Sc2AlN3 (Immm, orthorhombic), (001)-oriented surface, film 13.9 angstroms in thickness; DFT-PBE; ionization potential: 3.41 eV
GeSiN2O (P2_1, monoclinic), (100)-oriented surface, film 9.6 angstroms in thickness; DFT (LDA); ionization potential: 7.17 eV
ordered Mg0.5Zn0.5Se (P3m1, trigonal), (11-20)-oriented surface, film 8.2 angstroms in thickness; DFT-PBE; ionization potential: 6.03 eV
In2AlSb2As (P3m1, trigonal), (11-20)-oriented surface, film 11.1 angstroms in thickness; DFT-PBEsol; ionization potential: 4.80 eV
2H-ZnS, (10-10)-oriented surface, film 9.8 angstroms in thickness; DFT-r2SCAN; ionization potential: 6.21 eV [measured: ZnS (phase not stated): ionisation energy = 7.5 eV (photothreshold)]
ordered Mg0.5Zn0.5O (P3m1, trigonal), (11-20)-oriented surface, film 8.2 angstroms in thickness; DFT-PBE; ionization potential: 5.75 eV
ScCu2InO4 (P-3m1, trigonal), (11-20)-oriented surface, film 6.4 angstroms in thickness; DFT (LDA); ionization potential: 4.84 eV
SnGeSb2Te5 (Cm), (010) surface, 6.2 Å film; DFT-HSE06; ionization potential: 4.83 eV
AuBr, point defect I(Br) in a sheet, 1/18 substitution; DFT-HSE06 (remark: doubtful); ionization potential: 5.93 eV
Sc2Te3, sheet; revTPSS; ionization potential: 5.27 eV
ordered Al0.5Ga0.5Cl3, point defect Pb(Ga) in a sheet, 1/4 substitution; DFT-PBEsol; ionization potential: 6.68 eV
PbFCl (P6_3/mmc, hexagonal), (11-20)-oriented surface, film 4.3 angstroms in thickness; DFT-PBE; ionization potential: 6.99 eV